Compound	Symmetry	System	Method	Result
triclinic W3SeF16	P-1	-	r2SCAN+rVV10	calculated density 5.21 g/cm3; decomposition energy (negative if stable) 25 meV per atom; atomisation energy per atom 4.80 eV atom⁻¹
monoclinic NaBiTeS	P21/m	-	r2SCAN+rVV10	calculated density 5.92 g/cm3; decomposition energy (negative if stable) 24 meV per atom; atomisation energy per atom 3.06 eV atom⁻¹
Sr16PoTe15O64	P2	-	DFT-r2SCAN	calculated density 5.09 g/cm3; decomposition energy (negative if stable) 7 meV per atom; atomisation energy per atom 4.51 eV atom⁻¹
triclinic Sr15AcCr15AtO64	P1	-	DFT-PBEsol	calculated density 4.45 g/cm3; decomposition energy (negative if stable) 28 meV per atom
monoclinic La12BiNb3O28 (lanthanum bismuth niobium oxide)	Pm	-	DFT-HSE06	calculated density 6.44 g/cm3
rhombohedral Tl3Nd3WO12 (thallium neodymium tungsten oxide)	R3	-	DFT-r2SCAN	calculated density 8.46 g/cm3; decomposition energy (negative if stable) 35 meV per atom
orthorhombic TaCoB2 (tantalum cobalt boride)	Pnma	-	DFT-r2SCAN	calculated density 11.56 g/cm3; decomposition energy (negative if stable) 18 meV per atom; atomisation energy per atom 6.88 eV atom⁻¹; DOS at the Fermi level 0.33 per eV per atom
Ta2SiC3	R3m	-	DFT-r2SCAN	calculated density 10.60 g/cm3; decomposition energy (negative if stable) 326 meV per atom; atomisation energy per atom 7.47 eV atom⁻¹; DOS at the Fermi level 0.30 per eV per atom
tetragonal CsBaCa2Sb2 (cesium barium calcium antimonide)	P4/nmm	-	r2SCAN+rVV10	calculated density 4.14 g/cm3; decomposition energy (negative if stable) 80 meV per atom; atomisation energy per atom 3.18 eV atom⁻¹; DOS at the Fermi level 0.43 per eV per atom
orthorhombic Zn3AsTe2	Pbca	-	r2SCAN+rVV10	calculated density 6.10 g/cm3; decomposition energy (negative if stable) 131 meV per atom; atomisation energy per atom 2.48 eV atom⁻¹
rhombohedral BiRh15(BO3)16	R-3	-	B3LYP	calculated density 5.92 g/cm3
orthorhombic ScTaBC	Cmcm	-	DFT-r2SCAN	calculated density 8.41 g/cm3; atomisation energy per atom 7.14 eV atom⁻¹; DOS at the Fermi level 0.327 per eV per atom
rhombohedral Ac4FeAl3O12 (actinium iron aluminum oxide)	R-3m	-	r2SCAN+U	calculated density 8.71 g/cm3; decomposition energy (negative if stable) 7 meV per atom
rhombohedral Zr11N12 (zirconium nitride)	R-3m	-	DFT-r2SCAN	calculated density 6.92 g/cm3; decomposition energy (negative if stable) 95 meV per atom; atomisation energy per atom 7.04 eV atom⁻¹; DOS at the Fermi level 0.25 per eV per atom
tetragonal CsSiTe2	I-42m	-	DFT-r2SCAN	calculated density 3.19 g/cm3; atomisation energy per atom 3.12 eV atom⁻¹
Cu2HfI6	P-3	-	r2SCAN+D4	calculated density 5.67 g/cm3
tetragonal LaCoN2 (lanthanum cobalt nitride)	I-42d	-	DFT-r2SCAN	calculated density 7.10 g/cm3; decomposition energy (negative if stable) 222 meV per atom; atomisation energy per atom 5.13 eV atom⁻¹; DOS at the Fermi level 0.36 per eV per atom
monoclinic Cd2Mn3O8 (cadmium manganese oxide)	C2/m	-	r2SCAN+U	calculated density 5.86 g/cm3; decomposition energy (negative if stable) -42 meV per atom
hexagonal CsPaAs2 (cesium protactinium arsenide)	P63/mmc	-	DFT-r2SCAN	calculated density 6.39 g/cm3; decomposition energy (negative if stable) -87 meV per atom; atomisation energy per atom 4.21 eV atom⁻¹
orthorhombic RbZnAlF6 (rubidium zinc aluminum fluoride)	Pnma	-	r2SCAN+rVV10	calculated density 4.08 g/cm3; decomposition energy (negative if stable) -21 meV per atom; atomisation energy per atom 4.63 eV atom⁻¹
Th5Au2Bi	I4/mcm	-	r2SCAN+rVV10	calculated density 12.74 g/cm3; decomposition energy (negative if stable) 87 meV per atom; atomisation energy per atom 5.70 eV atom⁻¹; DOS at the Fermi level 1.17 per eV per atom
tetragonal intermetallic MoPd	P4/nmm	ISPIN = 1	DFT-r2SCAN	calculated density 11.09 g/cm3; DOS at the Fermi level 0.66 per eV per atom
RbNbO3	P-1	-	DFT-r2SCAN	calculated density 4.45 g/cm3; atomisation energy per atom 5.85 eV atom⁻¹
Na3Cu3P2	R-3m	-	DFT-r2SCAN	calculated density 3.65 g/cm3; decomposition energy (negative if stable) -17 meV per atom; atomisation energy per atom 3.12 eV atom⁻¹